Computed values

Formula & Space group & System & Theory & Remark & Mean transverse normal strain [%] \\
\hline
IrCu7 & P4/mmm & -1.5% uniaxial strain along [110] & PBEsol & - & 0.520 \\
GdCo4B4 & P42/nmc & +2.4% uniaxial strain along [110] & PBE & - & -0.574 \\
Hf2Zr3N5 & R-3m & +1% uniaxial strain along [010] & PBE & - & -0.270 \\
CoNiGe4 & R-3m & -1% uniaxial strain along [0001] & PBEsol & - & 0.321 \\
Cr2Fe2C & P4/mmm & +1% uniaxial strain along [001] & PBE & doubtful & -0.137 \\
LiBaBi & P-62m & +1% uniaxial strain along [0001] & PBE & - & -0.319 \\
Janus SnSSe & P3m1 & +2.4% uniaxial strain along [11-20] & PBE+D3(BJ) & - & -0.774 \\
Co3Cu2 & P-3m1 & +2.4% uniaxial strain along [0001] & PBEsol & - & -0.497 \\
Ba3BPO7 & P63mc & -1.5% uniaxial strain along [0001] & r2SCAN & - & 0.342 \\
ilmenite-type silver bismuthate & - & +3.6% uniaxial strain along [0001] & r2SCAN & - & -0.811 \\
W4MoN5 & P-6m2 & +3% uniaxial strain along [0001] & PBEsol & - & -0.861 \\
SrTi2B2O7 & R32 & +1.5% uniaxial strain along [11-20] & PBEsol & - & -0.614 \\